Computed values

[RPBE on r2SCAN geometries] In on Ta's site in amorphous Ta4N, mean over sites (remark: not checked against measurements; a learned potential made the glass; only 2 sites gave a value; sites were chosen for an easy hop of the host's atom): binding energy to a neighboring Ta vacancy (positive = attractive) = 0.19 eV, hopping barrier to a neighbouring vacant Ta site = 0.72 eV, difference in vacancy-mediated diffusion activation energy from Ta self-diffusion, taken as barrier difference less vacancy binding energy = -0.49 eV
[DFT-HSE06] 4H-CSi, Ge–vacancy defect pair (Ge_Si–V_C), at the h site of Si and the k site of C, spin moment 1 μB in charge state -1 and 0 μB in charge state -2: mass-weighted lattice relaxation ΔQ between the -1 and -2 charge states = 2.87 amu^½ Å, maximum displacement of any atom between the q = -1 and q = -2 geometries = 0.38 Å
[ωB97X-D3(BJ)] gaseous GaCl2(hmds)⁺, doublet, cation of: (bis(trimethylsilyl)amido)dichlorogallium: centre-to-ligand Ga–Cl distance = 2.090 Å, Ga–N distance = 1.908 Å, Cl-Ga-Cl bond angle = 130 °, Cl-Ga-N bond angle = 115 °
[DFT-HSE06] Ga-site W with added F close to the a-HfO2/a-InGaZnO4 interface, a-InGaZnO4 side of interface 1, d = 1.4 Å (remark: one site in one model; includes a wider rearrangement of the stack; not checked against measurements): passivation reaction energy referenced to F2 molecules, with the Fermi level at mid-gap of amorphous InGaZnO4 (negative = exothermic) = -1.07 eV, ΔE of the reaction defect + HF → passivated defect + 1/2 H2 at E_F = midgap of amorphous InGaZnO4 (ΔE < 0 exothermic) = 1.83 eV
[DFT-HSE06] α-quartz GeO2 [P3_121], F–Y defect pair (F_O–Y_Ge), charge -1, spin 1/2, about C1 symmetry, nucleus: O with 2 Ge at 1.74 to 1.77 Å, 1.77 Å from the atom with the most spin (remark: this charge is never the stable one): ¹⁷O HFC principal value A_ii (lowest in magnitude) = -21.6 MHz, intermediate-magnitude principal value of the ¹⁷O hyperfine tensor = -22.5 MHz, ¹⁷O principal hyperfine coupling constant (largest in magnitude) = -55.1 MHz, core-polarisation term of the isotropic ¹⁷O HFCC = 8.45 MHz
[r2SCAN+rVV10] clean Si(001)-2×1, band of the Ge-H stretch of GeH bonded to three Si (one mode per cell) at the reacting site after the step AsH3(g) → AsH2* + H* (at neighbouring atoms of two dimers in one row (bare Ge and bare Ge)), 2.4 nm² cell (remark: not checked against measurements; the product may have lower forms): IR intensity per cell with the field normal to the surface = 15 km/mol
[PBEsol in Quantum ESPRESSO on r2SCAN+rVV10 geometries] short-circuited Re(0001)/ZrO2(001)/Re(0001) capacitor with a polar Pca2_1 film, 8 cation layers thick, hcp Re strained to match the film, abrupt interfaces, single domain, polarization relative to cubic fluorite (remark: the same calculation in HSE06 missed its lab check; the electrode is strained by up to 6.0%): electron injection barrier at the electrode from which the polarization points away = 1.19 eV, Schottky barrier for electrons Φ_Bn (P toward the contact) = 2.02 eV, Φ_p (P pointing away from the interface) = 2.69 eV, E_F − E_V at the interface that the polarisation points towards = 1.86 eV
[HSE06-D3(BJ)//r2SCAN+rVV10] otherwise clean GaP(110), reaction C2H5* + H* → C2H6(g) (recombinative desorption) at two top atoms that face each other across a trough (Ga-C2H5 and P-H), 1.25 nm² cell (remark: r2SCAN+rVV10 missed its lab check on barriers): barrier height ΔE‡ = 1.24 eV, reverse barrier height measured from the adsorbed product state = 1.76 eV
[DFT-r2SCAN] NTa2 [P-3m1], isolated [0001] nanowire with a diameter of 1.02 nm, made, Ta20N10 per period, 30 atoms in total (remark: magnetic here, unlike the bulk, perhaps spuriously): mean bond-length relaxation (d_relaxed − d_ideal)/d_ideal from the ideal cut = -2.1 %, maximum internuclear distance across the wire = 9.5 Å
[r2SCAN+rVV10//rev-vdW-DF2] CH3CH(CH3)CH3 adsorbed on the Al/Ru-terminated RuAl(110) surface (remark: the same calculation in rev-vdW-DF2 missed its lab check; the slab's lower magnetic state isn't used): binding energy to the surface (negative if bound) = -0.65 eV, E_form using CH4 gas and H2 gas as references = 1.50 eV
[ωB97M-V//ωB97X-D3(BJ)] gas-phase protolysis Ru(CH2CHCH2)2(cod) + HI → Ru(CH2CHCH2)(cod)I + CH3CHCH2, cod: 1,5-cyclooctadiene: Eckart tunneling correction factor for the highest transition state at 100 °C = 2.6, Eckart tunneling correction factor for the highest transition state at 200 °C = 1.8, Eckart tunneling correction factor for the highest transition state at 300 °C = 1.5, Eckart tunneling correction factor for the highest transition state at 400 °C = 1.3
[RPBE on r2SCAN geometries] Al2Cu [I4/mcm], Y solute, chemical potentials bounded by the elemental phases or spontaneous vacancy formation, competing compounds not considered (remark: the same calculation in r2SCAN missed its lab check; this route is in doubt): Q (V_Al mechanism, equilibrium, Cu-rich, from the most stable site) = 1.64 eV, activation energy for Al-vacancy-mediated diffusion at equilibrium under Al-rich conditions, referenced to the most stable site = 1.86 eV
[HSE06 ΔSCF on r2SCAN+rVV10 geometries] bare Ge(100), with buckled dimers (p(2×2)), Ti atom (in C6H18N3Ti; bonded to 3 N, and to Ge of the surface) of the adsorbed product of the step Ti(NMe2)4 → Ti(NMe2)3* + NMe2*, coverage 0.78 per nm² (remark: its lab check passed, but had no case like this; its calibration, in a metal, may not carry over; the product may have lower forms; less sure, as electrons probably drifted into a level that the hole pulls down; less sure for a transition metal in a compound): binding energy E_b of the titanium 2p3/2 level with respect to the vacuum level of the surface without adsorbates (calibrated to one measured line) = 460.21 eV
[DFT-r2SCAN] vacant As site close to the coherent, pseudomorphic In0.5Ga0.5As/InP(001) interface, 9.6 Å into the In0.5Ga0.5As from interface 2, at a site bonded to 2 Ga + 2 In, Fermi level at the VBM of In0.5Ga0.5As, against grey As (remark: one site in one model; not converged with the cell's size; not checked against measurements): ΔH_f (q = -1) = 3.25 eV
[RPBE] Ru [Fm-3m], [111] compression with full transverse and shear relaxation (remark: not checked against measurements; in r2SCAN an instability sets in before the peak): ideal strength in compression (first peak of true stress vs. strain) = 88.1 GPa, compressive engineering strain at peak stress = 14 %
[DFT-r2SCAN] amorphous In-Zn oxide (In:Zn = 2:1), O atom (bonded to 3 In and 1 Zn at 2.07 to 2.19 Å), defect-free, quenched sample 6 (remark: such values missed their lab check; a learned potential made the glass): C_Q(¹⁷O) = 2.06 MHz, EFG asymmetry parameter η = 0.81
[r2SCAN molecular dynamics] bare MgO(100) slab, one impact of a neutral 50 eV Ar atom, incident along the normal, on a line that passes 0.62 Å from O at the top and 1.48 Å from Mg at the top, slab at 0 K, at the moment of the greatest force on the projectile (remark: one trajectory, not a mean): F_net on the projectile = 31.2 eV/Å, nearest-neighbour projectile–O separation d_NN = 1.45 Å, depth of the incident particle beneath the highest host atom (negative when above) = -0.93 Å, kinetic energy (KE) of the impinging particle = 26.71 eV
[HSE06 on r2SCAN geometries] amorphous Ga-Zn oxide (Ga:Zn = 5:1), O atom (bonded to 3 Ga; 2.82 Å from the defect) at an O vacancy holding one H (charge +1; as H on metal; the missing O was bonded to 3 Ga; nearest metals Ga at 1.7 Å, Ga at 1.8 Å, Ga at 2.6 Å, Ga at 3.3 Å and Ga at 3.4 Å) (remark: such values missed their lab check; a learned potential made the glass; includes a lasting rearrangement of the glass): C_Q(¹⁷O) = 6.61 MHz
[DFT-r2SCAN] amorphous ternary oxide containing indium and zinc in a mole ratio of 1 to 2, O atom (bonded to 1 In and 3 Zn; 4.00 Å from the defect) at interstitial H (charge -1; as a hydroxyl; nearest metals In at 2.4 Å, Zn at 2.5 Å, Zn at 2.5 Å, In at 2.6 Å and Zn at 3.4 Å) (remark: not checked against measurements; a learned potential made the glass; it may ionize in a larger cell; metals trap two of the electrons, and in HSE06 such forms are almost never as stable as charge +1; without the cell's charged background, about 0.2 eV higher per unit of positive charge; with the core hole its sign may differ): initial-state oxygen 1s core-electron binding energy minus its mean value in the film without defects = 0.54 eV, O 1s BE shift (initial state only, same atom, defective minus pristine) = 0.08 eV
[DLPNO-CCSD(T)/CBS//B3LYP-D4 plus ωB97M-V/SMD solvation] aqueous-phase reaction of H2O with SiH2(SiH3)-SiH3 (Si cluster model) that breaks the Si-Si bond, adduct-free direct route in pure H₂O, 4 explicit waters in addition to the reactants (remark: this method missed its lab check): ΔG‡(25 °C, largest rise from reactants or any earlier minimum) = 148.8 kJ mol⁻¹, log10(k_Eyring/s⁻¹) per bond at 25 °C in pure water = -13.3
[DFT-HSE06] Si vacancy with added 3 H near the interface of Si2N2O on Si(001), in the silicon, 3.5 Å away from interface 1 (remark: one site in one model): net spin polarization N↑ − N↓ in charge state +3 = 0.00 Bohr magnetons
[DFT-r2SCAN] amorphous In-Ga-Zn-O (In:Ga:Zn = 1:2:1), Ga atom (bonded to 4 O; 3.62 Å from the defect) at an O vacancy holding one H (charge -1; as H on metal; the missing O was bonded to 1 In, 1 Ga and 1 Zn; nearest metals Zn at 1.7 Å, Ga at 1.9 Å, In at 2.6 Å, Ga at 3.0 Å and Ga at 3.4 Å) (remark: such values missed their lab check; a learned potential made the glass; it may ionize in a larger cell; metals trap two of the electrons, and in HSE06 such forms are almost never as stable as charge +1; the sign means little, as η is near 1): quadrupole interaction constant C_Q of the ⁷¹Ga nucleus = -11.4 MHz, EFG asymmetry parameter η = 1
[r2SCAN on r2SCAN+rVV10 geometries] bare TiN (100) substrate, Cl atom (bonded to Si, and to Ti of the surface; one of 2 alike) of intact adsorbed SiCl2, surface coverage 0.86 nm⁻²: ground-state Bader charge of Cl = -0.78 e, Bader charge of Cl with the core hole (hole charge included) = -0.11 e, Bader electron gain ΔN of the adsorbate in response to core ionization (overestimates the transferred charge) = 0.56
[r2SCAN+rVV10] shorted capacitor of polar (Pca21) Hf0.5Zr0.5O2 (001) on Ti-ended TiN(111) and under Al(111), 8 cation planes thick, ordered alloy, rock-salt TiN and fcc Al strained to fit the film, abrupt single-domain model, polarization counted from cubic fluorite (remark: not checked against measurements; the top electrode is strained by up to 6.9%; an electrode reconstructed): ferroelectric modulation of the two-interface mean electron barrier (P↑ minus P↓) = 0.56 eV, energy difference between polarization states (up minus down) = -0.44 J m⁻², voltage on the top electrode that equalizes the depths of the two ferroelectric wells, to first order = 0.42 V